Computed values

| Compound | Symmetry | observed | Theory | Result |
|---|---|---|---|---|
| Ca3SiO5 | P63mc | Ca3SiO5 (rhombohedral, R3m): density 3.22 g/cm³ | r2SCAN meta-GGA | calculated density 3.10 g/cm³; E_hull (compound itself excluded from the hull) 28 meV/atom; crystal binding energy relative to isolated atoms 6.07 eV per atom |
| CdGeO3 ilmenite | R-3 | CdGeO3 (diopside type, C2/c): density 5.7 g/cm³ (direct density measurement) | r2SCAN meta-GGA | calculated density 6.83 g/cm³; E_hull (compound itself excluded from the hull) 12 meV/atom; crystal binding energy relative to isolated atoms 4.33 eV per atom |
| Ca4PdO6 | R-3c | - | r2SCAN meta-GGA | calculated density 4.33 g/cm³; E_hull (compound itself excluded from the hull) -2 meV/atom; crystal binding energy relative to isolated atoms 5.22 eV per atom |
| orthorhombic ErVO3 | - | - | r2SCAN meta-GGA | calculated density 8.05 g/cm³; E_hull (compound itself excluded from the hull) -35 meV/atom |